First-principles data

PET-OMat-S (machine-learned potential) predicts that a TiSiO4(1 0 0) slab in Cmmm (15.7 Å thick film) has a surface energy per unit area of 0.67 J/m2.
GGA-PBE predicts that a Pd2HgCoO4(1 0 0) slab in C2/m (11.8 Å thick film) (remark: doubtful: it includes the strain energy of another functional's geometry) has a surface energy per unit area of 1.59 J/m2.
GGA-PBE gives ZnCd5S2Se4 in R3 (remark: doubtful: it includes the strain energy of another functional's geometry) a mixing enthalpy with respect to R3 Cd3SSe2 and R3 Zn3SSe2 of 1.615 meV/atom.
GGA-PBEsol gives the (010) surface of WMo in Cmmm (4.4 Å film) a density of states within about 0.2 eV of the Fermi energy of 1.058 states/eV per atom.
optB88-vdW gives a (1 1 1)-oriented surface of gray tin (Sn) (3.8 Å slab, dangling bonds saturated with H) a valence band maximum below the vacuum level of 5.10 eV.
DFT-LDA predicts that the (11-20) surface of YAgF4 in R-3m (7.9 Å film) has a calculated bandgap of 2.57 eV.
GGA-PBE predicts that MnSiO4 in Cmmm has a largest atomic spin magnetic moment of 2.286 μB.
rev-vdW-DF2 gives a neutral Se antisite on the S site (next to 3 Cr) in MoCrS2Se2 in P3m1 (cell size N_atoms = 24) a calculated ε(lowest unoccupied) − ε(highest occupied) of 0.166 eV.
HSE06@PBE predicts that a LiBO2(1 1 0) slab in I-42d (7.4 Å thick film) has a valence band maximum below the vacuum level of 7.88 eV.
r2SCAN meta-GGA gives substitutional Ni on the vanadium site in VWN2 in Imm2 (1 out of 8) a density of states within about 0.4 eV of the Fermi energy of 0.395 states/eV per atom.
r2SCAN+D3(BJ) predicts that a sheet of 1T-HfS2 in P-3m1 (3 layers) has a conduction band minimum below the vacuum level of 5.12 eV.
PET-OMAD-S (machine-learned potential) gives a neutral Ga self-interstitial in InGa2AlSe6 in R3 (30-atom supercell, elemental reference states) a defect formation enthalpy ΔH_f of -0.42 eV.
PW91 predicts that BaSbBr in Fdd2 has an atomic volume of 39.9 A^3/atom.
GGA-PBEsol gives a neutral O interstitial in ordered PbTe0.5S0.5 in R-3m (28-atom supercell, elemental reference states) a defect formation enthalpy ΔH_f of -0.45 eV.
GGA-PBE predicts that the (11-20) surface of PtAg in P-6m2 (7.0 Å film) has an average distance from each atom to its closest neighbor of 2.703 angstrom, a film thickness measured between the outermost atomic centers of 5.788 angstrom and a minimum interatomic distance of 2.579 angstrom.
r2SCAN meta-GGA predicts that a PdPtSn8(1 0 0) slab in C222 (12.9 Å thick film) has a calculated bandgap of 0.00 eV.